{"formula": "monoclinic La1 Nb1 O6 Sr2", "sg": "C2/m", "xc": "r²SCAN", "average distance from the Sr site to its 5 nearest neighbors [Å]": 2.562}
{"formula": "monoclinic Cl1 N2 Sr2", "sg": "C2/c", "xc": "PBEsol", "average distance from the Sr site to its 5 nearest neighbors [Å]": 2.604}